Simulation summary

We ran DFT-LDA on Re2N (space group P6_3/mmc) and found that its energy of formation is -0.24 eV/atom. Experimentally, Re2N (phase not stated) has a formation enthalpy of 4.1 kJ/mol (298 K). When Mo6NbTi (space group P4/mmm) is calculated with GGA-PBEsol, the volume is 15.5 Å³/atom. When Pt2MnNb (space group I4/mmm) is calculated with SevenNet-l3i5 (machine-learned potential) (remark: not the ground state; without LO-TO splitting), the top optical phonon is 229 cm-1. When Ba2AuO3 (space group Immm) is calculated with MACE-MPA-0 (machine-learned potential) (remark: without LO-TO splitting), the top optical phonon is 391 cm-1. We ran DD-PBE0 on Al3GaBP5 (space group R3m) (under biaxial strain of +2% in the (0001) plane, other dimensions fixed) and found that its calculated smallest direct gap is 1.448 eV. When ZnLiPSe4 (space group I-4) is calculated with DFT-LDA, the mean electron mass is 0.89 m_e. When CoRh5 (space group P4/mmm) (P = 6 GPa) is calculated with vdW-DF2, the net moment is 0.00 μB/atom. When AlIn4N5 (space group R3m) is calculated with r2SCAN+rVV10+SOC (remark: doubtful: the gap is so narrow that the bands may be inverted), the hole mass (harmonic mean over directions) is 0.128 m_e. We ran DD-RSH-CAM on Ca3GeO5 (space group P-43m) and found that its calculated band gap is 5.62 eV. We ran r²SCAN on Ga4Ti2Ca (space group I4/mmm) and found that its volume is 17.7 Å³/atom. We ran optPBE-vdW on SnK2Br4 (space group C2/m) (remark: doubtful: it relaxed to a cell whose proportions differ from the given one's by over 8%) and found that its energy of formation is -1.62 eV/atom. We ran HSE on Rh2BaSi (space group R-3m) and found that its density of states within about 0.2 eV of the Fermi level is 0.291 states/eV per atom and its mean Fermi velocity is 5.752 10⁵ m/s.